Simulation summary

Sc6Fe3Zn3BC2 in C2/m by r2SCAN meta-GGA → average bond length from C to its 2 closest atoms 1.804 Å, average bond length from B to its 2 closest atoms 1.867 Å